Calculated properties

C5GeSi6 in No. 21, neutral C-site vacancy (site 2 of 3), 72-atom cell, chemical potentials of the pure elements by DFT-HSE06 (remark: doubtful: it includes the strain energy of another functional's geometry) → formation energy E_f 2.66 eV
Al5As4InP2 in No. 6, neutral As-site vacancy (site 3 of 4), 24-atom cell, chemical potentials of the pure elements by DFT-r2SCAN → formation energy E_f 3.66 eV
ordered Ge0.125Si0.875 in No. 160, neutral Si-site vacancy (site 7 of 14), Ge-rich environment, 48 atoms per supercell by MACE-MPA-0 (machine-learned potential) (remark: doubtful: a label or description may not fit the structure that was computed) → formation energy E_f 2.11 eV
Pd2AuIn in P4/mmm, neutral C interstitial, 32-atom cell, from the pure elements by PET-OMAD-S (machine-learned potential) → formation energy E_f 2.87 eV
In2AlPAs2 in P3m1, neutral P vacancy (next to 3 Al and 1 In), 48-atom cell, from the pure elements by r²SCAN+D3(BJ)-ATM → formation energy E_f 3.50 eV
Hg3Zn5S3Se5 in P3m1, neutral Se vacancy (site 5 of 5), 48-atom cell, from the pure elements by DFT-PBEsol → formation energy E_f 3.38 eV
ordered Sn0.25Si0.75 in No. 115, neutral antisite Sn on the Si sublattice (site 3 of 5), Sn-rich environment, 24 atoms per supercell by DFT-r2SCAN → formation energy E_f 0.49 eV
CuI, neutral Cu vacancy in a sheet, 36-atom cell, I-rich by r²SCAN+D3(BJ)-ATM → formation energy E_f -0.69 eV